{"compound": "FeNi₅P", "space_group": "P4/mmm, tetragonal", "system": "neutral antisite phosphorus on the nickel sublattice (11-fold site), 28-site supercell", "method": "r²SCAN", "near-Fermi-level density of states (DOS, window half-width ≈ 0.4 eV) [states/eV per atom]": 0.596, "degree of spin polarisation around EF [%]": -30.59, "net spin magnetisation per cell [μB]": 19.31, "maximum site-projected spin moment [μB]": 3.381}
{"compound": "PdZn₅", "space_group": "Amm2, orthorhombic", "method": "TASK", "near-Fermi-level density of states (DOS, window half-width ≈ 0.2 eV) [states/eV per atom]": 0.231}
{"compound": "LaPd4Ge2", "space_group": "P42/mnm", "system": "(001) surface, 3.9 Å film", "method": "WC", "remark": "doubtful", "near-Fermi-level density of states (DOS, window half-width ≈ 0.2 eV) [states/eV per atom]": 0.922}
{"compound": "Sr₃ZrFe₂O₉", "space_group": "P-3m1, trigonal", "system": "neutral oxygen vacancy defect (next to 1 Fe and 1 Zr), 45-atom simulation cell, with respect to the elemental phases", "method": "r²SCAN", "formation enthalpy [eV]": 2.12}